| crystal | case | functional | remark | Bader charge of the attacked Se [e] | Bader charge of the leaving Se [e] | Bader charge of the molecule's O [e] | Bader charge of the transferred H [e] |
|---|---|---|---|---|---|---|---|
| vitreous As<sub>2</sub>Se<sub>3</sub> | reaction Se-Se + H2O → Se-OH + H-Se of one molecule with one Se-Se bond, at one 2.37 Å bond picked as typical, with the attacked Se bonded to 1 Se and 1 As, and the leaving Se to 1 Se and 1 As at an angle of 101° to the bond, at the transition state | r²SCAN+rVV10 | a learned potential made the glass | 0.22 | -0.40 | -1.08 | 0.31 |